Calculated properties

the reaction Si2H6* + I* → SiH3SiH2* + HI* on Si-terminated HfSi(210) (axes b < c < a) was studied in r2SCAN+rVV10//rev-vdW-DF2 (remark: the same calculation in rev-vdW-DF2 missed its lab check; an adsorbate has partly split; the barrier may be too low, as DFT didn't follow the whole path; the barrier may be far too high, as the path may not begin at the reactant's lowest pose), where its activation energy Ea (reference: reactants adsorbed separately) equals 1.95 eV.
SiH3Cl adsorbed on Ru/Si-terminated CsCl-type RuSi(110) precovered with 6.2 CO per nm² (0.97 nm² surface supercell) was studied in r2SCAN+rVV10//rev-vdW-DF2 (remark: the same calculation in rev-vdW-DF2 missed its lab check on clean surfaces; it may split as it lands), where its ΔE_ads (negative for stable adsorption) equals -1.27 eV.